Calculated properties

When the neutral Ti vacancy in RhTiP (P31m) (27-atom cell) is calculated with DFT (PBEsol), the density of states within about 0.4 eV of the Fermi level is 0.742 states/eV per atom.